r2SCAN+rVV10 gives a top Al atom (originally bonded to 3 F and 3 O) carrying 1 HCOO (the surface has 1 F fewer) on fluorine-passivated α-Al₂O₃(0001) with 10.2 fluorine atoms per nm² (1.37 nm² supercell with the surface rebuilt) (remark: the surface has many rebuilt forms, and lower ones may exist) an outward shift of the Al atom of 0.07 Å.